Formula & Symmetry & Theory & Result \\
\hline
Zr$_{2}$MoGa & P4/mmm & r2SCAN meta-GGA & n(Zr 4d) per atom summed over filled states 3.0; occupied Zr 4d band center relative to the Fermi level -1.73 eV; n(Mo 4d) per atom summed over filled states 5.4; occupied Mo 4d band center relative to the Fermi level -1.41 eV; n(Ga 4s) per atom summed over filled states 1.1; occupied Ga 4s band center relative to the Fermi level -6.72 eV \\
Tl$_{9}$CmTe$_{6}$ & I4/m & r2SCAN+rVV10 & n(Tl 6s) per atom summed over filled states 1.8; normalized first moment of the occupied Tl 6s projected density of states about the VBM -5.17 eV; n(Tl 6p) per atom summed over filled states 1.2; number of electrons in occupied 6d states per curium atom 1.9; number of electrons in occupied 5f states per curium atom 7.2; center of gravity of occupied Cm 5f states relative to the valence band edge E$_{v}$ -3.70 eV \\